According to transition-state theory on r2SCAN+rVV10, the reaction CCTBA → Co2(CO)5(C6H10)* + CO* (CCTBA = dicobalt hexacarbonyl tert-butylacetylene) at a full inhibitor layer of aniline (bound by aniline → C6H6N* + ½ H2; 1.9 per nm²) on bare Ru(0001) (1.57 nm² cell, gas at 10 Pa) (remark: not checked against measurements; from a constrained structure, not a true saddle; the top may be a constrained point on the way into the layer; with estimated vibrations) has a log10 of the prefactor of the reaction from the adsorbed state in s⁻¹ (250 °C) of 9.7, a log10 of the rate constant of the reaction from the adsorbed state in s⁻¹ (250 °C) of 11.3 and a log10 of the reaction probability per collision (250 °C) of 0.0.